Calculated properties

c-BN, vacancy on the B sublattice neighboring an O substitutional on N, charge -1, spin 1/2, about Cs symmetry, nucleus: B with 4 N at 1.51 to 1.59 Å, 1.51 Å from the atom with the most spin
functional: r2SCAN on HSE06 geometries
nuclear quadrupole coupling constant of ¹¹B: 0.52 MHz
∫(ρ↑ − ρ↓) dV over the atom's Voronoi cell: -0.009 electrons